Q: What does r²SCAN give for a Ru atom occupying a Hf lattice site (Ru_Hf) in baddeleyite-type HfO2 (q = -2) (remark: such values missed their lab check, which had only other elements; the frozen core may make Hf's shifts 10 to 20% too large)?
A: The Hf 4f binding energy shift relative to defect-free bulk in the initial-state approximation (single atom 3.8 Å from the defect centre) is -0.54 eV and the Hf 4f binding energy shift relative to defect-free bulk in the initial-state approximation (single atom 3.9 Å from the defect centre) is -0.59 eV.